Calculated properties

Crystal  Symmetry  Case  Theory  Remark  Result
bixbyite In₂O₃  -  Mo on the In site adjacent to interstitial F, charge +1, spin 1/2, on the In site with 6 O at a mean 2.19 Å, about C1 symmetry, nucleus: In with 6 O at 2.17 to 2.31 Å, 3.75 Å from the atom with the most spin  HSE06 hybrid DFT  the isotropic part lacks core polarization  A(¹¹⁵In) principal value (smallest in magnitude) 49.2 MHz; principal ¹¹⁵In hyperfine coupling constant of intermediate magnitude 49.5 MHz; principal ¹¹⁵In hyperfine coupling constant of largest magnitude 58.1 MHz
surface step SiCl₄* → SiCl₃* + Cl* on the Ni termination of δ-Ni₂Si(100) (cell axes b < a < c) covered beforehand with 5.7 CO per nm²  -  lateral cell area: 1.05 nm²  harmonic transition-state theory on RPBE//rev-vdW-DF2  the layer rearranges into a higher form than its reference, and a lower one may exist; any barrier to entering the layer is left out; may be too fast, as any rise to the separated fragments isn't counted  log10(s_r) at 300 °C, with s_r the reactive sticking coefficient without blocking by the layer -18.4
HfSiO4  I41/amd  La on Hf's site next to interstitial H, charge -1, spin 1/2, about C1 symmetry, nucleus: O with 1 Si at 1.63 Å, 1 Hf at 2.11 Å and 1 La at 2.50 Å, 1.91 Å from the atom with the most spin  HSE06 hybrid DFT  this charge is never the stable one  p-orbital spin population in the atom's PAW sphere 0.130 electrons
bare monoclinic WO3(001)  -  ordered monolayer of the carboxylic acid C7HF5O2 (R-COOH → RCOO* + H*, R = pentafluorophenyl, H* on a surface anion), 3.69 molecules per nm², 2 per cell  r²SCAN+rVV10 on rev-vdW-DF2 geometries  not checked against measurements; protons moved, so the layer isn't quite the equation's product  reaction energy per molecule relative to the uncoated surface and gas-phase molecules (negative = favorable) -1.63 eV
B-doped AlN (P63mc, 2.78% of Al sites substituted, 1.3×10²¹ cm⁻³)  -  neutral dopants on a regular lattice, r2SCAN cell of the dopant-free crystal, SOC off  HSE06 on r²SCAN geometries  not checked against measurements  conduction electron group velocity as a fraction of the undoped band's at the filling level for one electron per dopant atom, corrected for folding by the dopant superlattice 0.90; unfolded CB spectral weight at E_F assuming 1 e⁻ per dopant 86 %; contribution of boron orbitals to the conduction band at the hypothetical Fermi surface for one electron per dopant 4.5 %; wavefunction weight of the undoped conduction band on the replaced atom, at the nominal Fermi level for one electron per impurity atom 1.8 %
O vacancy decorated with 2 F atoms in the interfacial region of Al₂O₃ on Ge(001)  -  interface 1 (upper Ge(001) against Al₂O₃) + 0.4 Å into a-Al₂O₃  HSE06 hybrid DFT  one site in one model; not checked against measurements  binding energy (positive if bound) relative to 2 separate atoms of interstitial F 5.1 Å into the amorphous Al2O3 (Fermi level at the VBM of Ge) 2.22 eV; binding energy (positive if bound) relative to 2 separate atoms of interstitial F 5.1 Å into the amorphous Al2O3 (Fermi level at mid-gap of Ge) 1.55 eV; binding energy (positive if bound) relative to 2 separate atoms of interstitial F 5.1 Å into the amorphous Al2O3 (Fermi level at the CBM of Ge) 0.89 eV
wurtzite AlN  P63mc  Zr on Al's site next to a vacancy of N, charge 0, spin 1, about Cs symmetry, nucleus: Al with 3 N at 1.89 to 1.92 Å, 2.84 Å from the atom with the most spin  HSE06 hybrid DFT  the isotropic part lacks core polarization  smallest-magnitude principal value of the ²⁷Al hyperfine tensor 55.0 MHz; intermediate-magnitude principal value of the ²⁷Al hyperfine tensor 58.7 MHz; ²⁷Al principal hyperfine constant A_ii (largest in magnitude) 78.0 MHz
a-In–Ga–Zn–O with cation ratio In:Ga:Zn = 1:2:1  -  O atom (bonded to 1 In, 1 Ga and 1 Zn; 3.67 Å from the defect) at interstitial H (charge -1; as H on metal; nearest metals In at 1.7 Å, Ga at 2.5 Å, Ga at 3.1 Å, Ga at 3.1 Å and In at 3.2 Å)  LAK on r²SCAN geometries  such values missed their lab check; a learned potential made the glass; usually not the lowest form at this charge  C_Q(¹⁷O) -4.47 MHz
sapphire (Al₂O₃)  -  Mg on the Al site, net spin moment: 1 μB for charge 0, 0 μB for charge -1  DD-r²SCAN  from an extrapolated curve; such values missed their lab check  Franck–Condon relaxation energy in charge state 0 after a vertical transition from charge state -1 1.55 eV; Huang–Rhys S of the final charge state 0 after a vertical transition at the geometry of charge state -1 23
Mo  Im3̄m  random distribution of Cr on the Mo sublattice, 6.0 for every 100 sites of the host lattice, starting from ferromagnetic order  DFT (PBEsol)  -  g(E_F), electronic density of states per atom at the Fermi level 0.58 states/(eV atom)
gaseous GaH3(py)  -  name: trihydrido(pyridine)gallium  G0W0@ωB97X-D3(BJ)//ωB97X-D3(BJ)  not checked against measurements  E_B of occupied level 14 (numbered from the HOMO, degenerate levels grouped) 24.5 eV; E_B of occupied level 15 (numbered from the HOMO, degenerate levels grouped) 25.2 eV; E_B of occupied level 16 (numbered from the HOMO, degenerate levels grouped) 26.2 eV; E_B of occupied level 17 (numbered from the HOMO, degenerate levels grouped) 30.2 eV
(0001)-oriented wurtzite Al₀.₆₇Sc₀.₃₃N between shorted (110)-oriented molybdenum electrodes  -  8 cation planes thick, ordered alloy with zigzag chains of the rarer cation, bcc Mo strained to fit the film, abrupt single-domain model, with W in place of the metal of the electrode's first plane at its top interface, polarized toward the top interface  RPBE on r²SCAN+rVV10 geometries  the same calculation in HSE06 missed its lab check  electron injection barrier at the electrode from which the polarization points away 0.95 eV; Schottky barrier for electrons Φ_Bn (P toward the contact) 1.34 eV; p-type Schottky barrier with polarisation pointing away from the interface 2.06 eV; hole barrier height for polarization directed toward the interface 1.67 eV
HfZrO4  Pc  Sr on Hf's site next to Ta on Hf's site, polar orthorhombic phase, Hf and Zr in alternate (001) planes, charge 0, spin 1/2, about C1 symmetry, nucleus: O with 2 Hf at 2.03 to 2.14 Å and 1 Zr at 2.16 Å, 4.56 Å from the atom with the most spin  HSE06 hybrid DFT  this charge is never the stable one  isotropic hyperfine parameter a for ¹⁷O -2.95 MHz; anisotropic part b of the ¹⁷O hyperfine interaction (A∥ = a_iso + 2b) -2.97 MHz; ¹⁷O C_Q 1.58 MHz; quadrupolar asymmetry parameter η_Q 0.47; atomic spin population (Voronoi partitioning) 0.016 electrons; p-orbital spin population in the atom's PAW sphere 0.015 electrons
amorphous HfO2 with 6.7 F per nm²  -  surface Hf atom (bonded to 5 O and F, and to C of the adsorbate; 3.3 Å below the adsorbate-free surface's top heavy atom) beside intact adsorbed InMe3, coverage 0.84 per nm²  r²SCAN on r²SCAN+rVV10 geometries  one small patch, and a learned potential made the glass; the surface is metastable, as it has a lower form  ground-state Bader charge of Hf 2.62 e; Bader charge on core-ionised Hf, counting the hole's positive charge 2.72 e
reaction Al(iPr-amd)(CH3)* → Al(iPr-amd)* + CH3* on Co(0001)  -  iPr-amd: N,N'-diisopropylacetamidinate  rev-vdW-DF2  this method missed its lab check  activation barrier relative to the adsorbed reactant 1.50 eV
SiH3Cl adsorbed on Si-terminated tetragonal WSi2(112) precovered with 4.8 CH3 per nm²  -  1.24 nm² cell  optB88-vdW//rev-vdW-DF2  the same calculation in rev-vdW-DF2 missed its lab check on clean surfaces  chemisorption or physisorption energy (negative if bound) -0.31 eV; shift in adsorption energy vs. the clean surface (positive if weaker) 0.08 eV
an As vacancy near the interface of pseudomorphic In0.5Al0.5As on In0.5Ga0.5As(001)  -  5.1 Å into the In0.5Al0.5As from interface 1, at a site bonded to 2 Al + 2 In, Fermi level at the VBM of In0.5Ga0.5As, against grey As  HISS  one site in one model; includes a wider rearrangement of the stack; not checked against measurements  defect formation energy in charge state -2 6.37 eV
C-type Y₂O₃  -  Ca on the Y site, charge 0, spin 1/2, on the Y site with 6 O at a mean 2.28 Å, about C1 symmetry, nucleus: O with 4 Y at 2.25 to 2.33 Å, 2.84 Å from the atom with the most spin  PBEsol on HSE06 geometries  a lower, rearranged state exists  isotropic hyperfine parameter a for ¹⁷O -4.14 MHz; anisotropic part b of the ¹⁷O hyperfine interaction (A∥ = a_iso + 2b) -13.5 MHz; atomic spin population (Voronoi partitioning) 0.089 electrons
amorphous indium-gallium oxide (1:1 In:Ga)  -  O atom (bonded to 2 In and 1 Ga; 3.88 Å from the defect) at an O vacancy holding two H (charge +2; as one H on metal and a hydroxyl; the missing O was bonded to 2 In and 2 Ga; nearest metals Ga at 2.0 Å, In at 2.3 Å, Ga at 2.3 Å, In at 3.0 Å and In at 3.3 Å)  r2SCAN meta-GGA  such values missed their lab check; a learned potential made the glass  C_Q(¹⁷O) 4.66 MHz; η_Q 0.56
4H-SiC  P63mc  Cl on C's site next to P on Si's site, 4H polytype, charge +1, spin 1/2, on the hexagonal site of C and the hexagonal site of Si, about Cs symmetry, nucleus: Si with 4 C at 1.89 to 1.90 Å, 2.65 Å from the atom with the most spin  DD-PBE0 on HSE06 geometries  the isotropic part lacks core polarization  Fermi-contact hyperfine coupling a for silicon-29 -0.19 MHz; ²⁹Si anisotropic hyperfine parameter b (with A∥ = a + 2b) -1.46 MHz
gas-phase addition Mo((CH3)3CN)2(N(CH3)2)2 + SiH4 → MoH(SiH3NC(CH3)3)((CH3)3CN)(N(CH3)2)2  -  -  transition-state theory with Eckart tunneling on ωB97M-V//ωB97X-D3(BJ)  not checked against measurements; part of the path wasn't followed, so the barrier may be higher; may be far slower at low pressure  log10 per-collision reaction probability (HPL, 100 °C) -17.3; log10 per-collision reaction probability (HPL, 200 °C) -14.9; log10 per-collision reaction probability (HPL, 300 °C) -13.3; log10 per-collision reaction probability (HPL, 400 °C) -12.2
β-Si₃N₄  -  Ti on the Si site adjacent to a N vacancy, charge +3, on the N site with 3 Si at 1.73 Å, atom: N with 2 Si at 1.73 Å and 1 Ti at 1.86 Å, 1.9 Å from the defect  r2SCAN meta-GGA  -  ground-state Bader charge of N -1.98 e; N Bader charge variation ΔQ with respect to the perfect lattice 0.33 e
BPSG dielectric containing three boron and two phosphorus atoms per 14 silicon atoms (represented by Si₂₈B₆P₄O₇₅)  -  reaction P-O + HCl → P-Cl + H-O of one molecule with one P-O bond, single reaction site chosen for low E_product, 1.58 Å bond, first shell of attacked P: 4 O, of leaving O: 1 P and 1 Si, θ(P–O–Si) = 122°  rev-vdW-DF2 on r²SCAN+rVV10 geometries  the same calculation in r2SCAN+rVV10 missed its lab check on reaction energies; the glass is a bond-switching model; other bonds change too; the molecule splits at another bond first  energy of the product minus that of the free molecule plus the empty glass -0.03 eV
fluorinated wz-ZnO(101̄0), 11.9 F nm⁻²  -  ligand transfer F* + SiCl(CH3)3 → Cl* + SiF(CH3)3, which hands Cl to a top Zn atom (originally bonded to 4 F and 1 O), A = 1.34 nm² per surface cell  HSE06-D3(BJ)//r²SCAN+rVV10  r2SCAN+rVV10 missed its lab check on barriers; a more strongly bound state lies off this path; the surface is metastable, as it has a lower form  overall barrier height with desorption, max(E_j − E_i) for state j after state i 0.71 eV
amorphous indium-zinc oxide (2:1 In:Zn)  -  O atom (neighbours Zn at 1.92 Å (which has 4 O), Zn at 2.02 Å (5 O), In at 2.15 Å (5 O), In at 2.23 Å (6 O)), quenched sample no. 7, free of defects  HSE06 ΔSCF on r²SCAN geometries  not checked against measurements; a learned potential made the glass  O 1s core-level shift (CLS) from the mean O binding energy in the pristine film 0.37 eV
rutile TiO₂  P4₂/mnm  Cr on the Ti site, charge -1, spin 3/2, about D2h symmetry, nucleus: Cr with 6 O at 1.98 to 2.00 Å, part of the defect and with the most spin  r²SCAN on HSE06 geometries  not checked against measurements  chromium-53 nuclear quadrupole coupling constant (NQCC) -2.99 MHz
bare (0001) surface of hexagonal La₂O₃  -  reaction La* + 3 HCl(g) + pyridine(g) → La vacancy holding 3 H + LaCl3(py)(g) (py = pyridine) at a top La atom (originally bonded to 6 O), A = 1.20 nm² per surface cell  rev-vdW-DF2//r²SCAN+rVV10  not checked against measurements  energy change of the overall reaction per etched atom -2.19 eV
Ni₂Al₃  P3̄m1  interstitial N, most stable site, N next to 4 Al, host Ni displaced off the lattice sites  r2SCAN meta-GGA  -  nearest N–Al separation 1.84 Å; distance from N to the nearest ideal Ni lattice site (vacant) 1.19 Å
aqueous Zn-S scission with HBr as the etching species (Zn(OH)(H₂O)₂-SH cluster for ZnS)  -  3 extra explicit H2O, [preassociated etchant] = 1 M, direct route, no adduct  PBE0-D3(BJ)/SMD//B3LYP-D4  this method missed its lab check; includes the metal's uptake of water; the metal may hold too few waters  ΔG of the reactant complex vs. separated reactants (25 °C) -61.3 kJ mol⁻¹; ΔG_TS vs. isolated reactants (Zn–Br formation + Zn–S scission, T = 25 °C) -10.1 kJ mol⁻¹; free energy of the product complex with respect to the isolated reactants at 25 °C -15.8 kJ mol⁻¹
CH₃C(CH₃)C(CH₃)CH₃(a) → CH₃C(CH₂)C(CH₃)CH₃(a) + H(a) on RuAl(110)-Al/Ru  -  -  rev-vdW-DF2  -  d_TS(C-H), breaking bond 1.34 Å; magnitude of the TS imaginary frequency with the slab atoms held fixed 235 cm⁻¹; net Bader charge on the adsorbate in the activated complex -0.33 e; ZPE correction to the forward barrier -0.08 eV
sphalerite (ZnS)  -  interstitial B, in the lowest-lying minimum on its diffusion path  r2SCAN meta-GGA  a rival form or path lies close; not checked against measurements  lowest of the three principal elastic dipole components, charge +3, Fermi level pinned to the VBM (positive = lattice dilation) 18.7 eV; intermediate principal double-force moment of the defect (elastic dipole, positive = expansive), charge +3, Fermi level at the top of the valence band 18.7 eV; elastic dipole tensor, max. principal value (q = +3, E_F at VBM, > 0 for expansion) 21.4 eV
Si  Fd3̄m  platinum interstitial at the 90° Shockley partial, Burgers vector 1/6⟨112⟩, line along ⟨110⟩, glide plane (111), core structure: glide set, with the single-period reconstruction, one defect per 15.4 Å of line  r2SCAN meta-GGA  this method missed its lab check; the clean core has a lower form, which was corrected for  defect–dislocation binding energy for q = 0, positive for attraction 1.20 eV